First-principles data

At the r2SCAN+rVV10 level, bixbyite Y₂O₃(111) with 3.1 O nm⁻² substituted by S, starting from the clean surface (cell area 1.94 nm²) shows a mean Bader charge (added S bonded to 3 Y) of -1.35 e and a mean S-Y bond length (added S bonded to 3 Y) of 2.649 Å.

According to r2SCAN+rVV10, hydroxylated α-Al2O3(1-102), with 4.1 terminal OH and 4.1 bridging OH per nm², after adsorbing 4.9 HF per nm² (cell area 1.22 nm²) (remark: the starting surface has a lower form) has a mean Bader charge (added H bonded to 1 O) of 0.64 e and a mean H-O bond length (added H bonded to 1 O) of 0.988 Å.

According to r2SCAN+rVV10, initially bare hexagonal La2O3(0001), after adsorbing 5.8 HBr per nm² (1.20 nm² cell) (remark: a rebuilt layer, which a real surface needn't reach) has a mean Bader charge (added H bonded to 1 O) of 0.58 e and a mean H-O bond length (added H bonded to 1 O) of 0.979 Å.

According to r2SCAN+rVV10, Cl adsorbed on clean ZrN(100), coverage 2.4 nm⁻² (cell area 0.84 nm²) has a mean Bader charge (added Cl bonded to 1 Zr) of -0.73 e and a mean Cl-Zr bond length (added Cl bonded to 1 Zr) of 2.451 Å.

At the r2SCAN+rVV10 level, the clean Ir(111) surface after uptake of 7.9 O atoms/nm² (cell area 0.76 nm²) shows a mean Bader charge (added O bonded to 3 Ir, in an fcc hollow) of -0.79 e and a mean O-Ir bond length (added O bonded to 3 Ir, in an fcc hollow) of 2.023 Å.

According to r2SCAN+rVV10, initially bare Au(111), after adsorbing 1.1 F per nm² (0.87 nm² cell) has a mean Bader charge (added F bonded to 3 Au, in an fcc hollow) of -0.66 e and a mean F-Au bond length (added F bonded to 3 Au, in an fcc hollow) of 2.340 Å.

According to r2SCAN+rVV10, GaN(10-10) with OH singly capping each uppermost Ga and H singly capping each uppermost N, at an adsorbed HF loading of 8.1 per nm² (cell area 0.99 nm²) (remark: a rebuilt layer, which a real surface needn't reach) has a mean Bader charge (added F bonded to 1 Ga) of -0.79 e and a mean F-Ga bond length (added F bonded to 1 Ga) of 1.857 Å.

At the r2SCAN+rVV10 level, initially clean NbN(100) with 7.7 nm⁻² of N replaced, each by 3 F (cell area 0.78 nm²) (remark: a rebuilt layer, which a real surface needn't reach; r2SCAN+rVV10's magnetism here may be an artefact; the slab may be too thin) shows a mean Bader charge (added F bonded to 2 Nb) of -0.70 e and a mean F-Nb bond length (added F bonded to 2 Nb) of 2.095 Å.

At the r2SCAN+rVV10 level, AlN(0001) (0.75 ML NH₂ and 0.25 ML NH₃ filling the Al top sites) + 2.0 HCl adsorbed per nm² (cell area 1.00 nm²) (remark: a rebuilt layer, which a real surface needn't reach; the polar slab has an unscreened field) shows a mean Bader charge (added Cl held by hydrogen bonds alone) of -0.79 e.

According to r2SCAN+rVV10, the clean W(110) surface after uptake of 3.5 N atoms/nm² (cell area 0.85 nm²) has a mean Bader charge (added N bonded to 3 W) of -1.36 e and a mean N-W bond length (added N bonded to 3 W) of 2.060 Å.

According to r2SCAN+rVV10, the clean Rh(100) surface after uptake of 3.5 Br atoms/nm² (cell area 1.15 nm²) (remark: its electronic state is in doubt) has a mean Bader charge (added Br bonded to 4 Rh) of -0.30 e and a mean Br-Rh bond length (added Br bonded to 4 Rh) of 2.601 Å.

According to r2SCAN+rVV10, F-covered Si(111) at 5.2 F atoms/nm², starting from the clean (2×2) reconstruction with adatoms and rest atoms (cell area 1.53 nm²) (remark: a rebuilt layer, which a real surface needn't reach) has a mean Bader charge (added F bonded to 1 Si) of -0.87 e and a mean F-Si bond length (added F bonded to 1 Si) of 1.600 Å.

At the r2SCAN+rVV10 level, cubic TaN(100) + 7.8 O/nm² (adsorbed on the bare surface) (cell area 0.77 nm²) (remark: a rebuilt layer, which a real surface needn't reach; r2SCAN+rVV10's magnetism here may be an artefact; the starting surface has a lower form) shows a mean Bader charge (added O bonded to 2 Ta) of -1.19 e and a mean O-Ta bond length (added O bonded to 2 Ta) of 1.938 Å.

At the r2SCAN+rVV10 level, originally adsorbate-free diamond(100) with rows of non-buckled dimers in 2×1 order, with 19.8 Cl nm⁻² added by adsorption (cell area 1.01 nm²) (remark: a rebuilt layer, which a real surface needn't reach; r2SCAN+rVV10's magnetism here may be an artefact) shows a mean Bader charge (added Cl bonded to 1 C) of -0.18 e and a mean Cl-C bond length (added Cl bonded to 1 C) of 1.761 Å.

At the r2SCAN+rVV10 level, a rearranged form of fluorinated wurtzite ZnO(10-10), with F, after replacing 4.5 O per nm² by 2 F each (1.34 nm² cell) (remark: a rebuilt layer, which a real surface needn't reach) shows a mean Bader charge (added F bonded to 3 Zn, with at least one of those over 0.6 Å above it) of -0.78 e and a mean F-Zn bond length (added F bonded to 3 Zn, with at least one of those over 0.6 Å above it) of 2.076 Å.

At the r2SCAN+rVV10 level, 0.7 nm⁻² HCl adsorbed on β-Si₃N₄(0001) with 6.0 nm⁻² OH and 6.0 nm⁻² NH (cell area 1.50 nm²) (remark: the starting surface has a lower form) shows a mean Bader charge (added H bonded to 1 N) of 0.48 e and a mean H-N bond length (added H bonded to 1 N) of 1.037 Å.

At the r2SCAN+rVV10 level, initially bare amorphous InGaZnO4, after adsorbing 3.4 HF per nm² (1.16 nm² cell) (remark: a rebuilt layer, which a real surface needn't reach; one patch of a glass that a learned potential made) shows a mean Bader charge (added H bonded to 1 O) of 0.62 e and a mean H-O bond length (added H bonded to 1 O) of 0.973 Å.

At the r2SCAN+rVV10 level, rearranged bare monoclinic ZrO₂(001) after adsorption of 5.6 HF/nm² (cell area 1.07 nm²) (remark: a rebuilt layer, which a real surface needn't reach) shows a mean Bader charge (added H bonded to 1 O) of 0.63 e and a mean H-O bond length (added H bonded to 1 O) of 0.976 Å.

According to r2SCAN+rVV10, initially bare MgO(100) with 8.5 O per 100 Å² replaced by S (cell area 1.41 nm²) (remark: a rebuilt layer, which a real surface needn't reach) has a mean Bader charge (added S bonded to 5 Mg, with at least one of those over 0.6 Å above it) of -1.70 e and a mean S-Mg bond length (added S bonded to 5 Mg, with at least one of those over 0.6 Å above it) of 2.452 Å.

At the r2SCAN+rVV10 level, Ge(111) with a full top-site Cl termination (one Cl per top Ge atom) after adsorbing 1.6 Cl per nm² (cell area 1.25 nm²) (remark: a rebuilt layer, which a real surface needn't reach) shows a mean Bader charge (added Cl bonded to 1 Ge) of -0.58 e and a mean Cl-Ge bond length (added Cl bonded to 1 Ge) of 2.166 Å.

At the r2SCAN+rVV10 level, fluorinated rutile GeO₂(110) with 5.6 terminal F/nm² and 5.6 bridging F/nm², plus 3.7 adsorbed HF/nm² (cell area 1.07 nm²) (remark: a rebuilt layer, which a real surface needn't reach; sensitive to the slab's thickness) shows a mean Bader charge (added F bonded to 1 Ge) of -0.68 e and a mean F-Ge bond length (added F bonded to 1 Ge) of 1.689 Å.